Crystal & Space group & Case & Theory & Remark & Result \\
\hline
indium vanadium oxide In$_2$V$_2$O$_7$ & Fd$\bar{3}$m & (111) surface & r²SCAN & - & E$_{surf}$ 0.80 J m-2 \\
zirconium carbide Zr$_{32}$C$_{31}$ & Pm$\bar{3}$m & - & r²SCAN & - & bulk modulus B 224 GPa \\
indium monoselenide & Pnnm & - & a search for surface states (r2SCAN) & - & theoretical energy range of the band gap covered by surface states 0.04 eV; theoretical extension of filled surface states into the gap from the valence band edge 0.04 eV; theoretical band gap narrowing due to unoccupied surface states 0.00 eV \\
Ba$_6$Hf$_3$O$_{14}$ & C2/c & - & r2SCAN+rVV10 & - & V/N 15.5 Å³/atom \\
nickel gallium selenide NiGa$_2$Se$_4$ & P$\bar{3}$m1 & scheme: MBD-FI, parts: layers & HSE06+MBD-FI (on r2SCAN+rVV10's structures) & - & HSE06+MBD-FI exfoliation energy 11.8 meV/Å² \\
cesium lead indium bromide Cs$_6$Pb$_5$InBr$_{18}$ & P2$_1$ & (001) surface & r2SCAN+rVV10 & perhaps lowered by a distortion & E$_{surf}$ 0.20 J m-2 \\
Mo3ZnSi5 & P3221 & - & r²SCAN & - & ρ$_{calc}$ 6.72 g/cm³; cohesive energy 4.99 eV atom⁻¹; electronic density of states at the Fermi level N(E$_F$) 0.425 per eV per atom \\
(001) ordered Zr$_3$Si$_2$Se$_{0.25}$S$_{0.75}$ surface & Pmm2 & - & the study of adsorption in BEEF-vdW (on RPBE's structures) & - & Bayesian error estimate σ for the adsorption energy of oxygen (BEEF-vdW) 0.32 eV \\